r²SCAN+rVV10 gives BaPb2SnS4 (Imma, No. 74) an energy of formation of -1.0 eV per atom.

DFT-r2SCAN gives Sc2ZrAlC (P4/mmm, No. 123) an energy of formation of -0.7 eV per atom.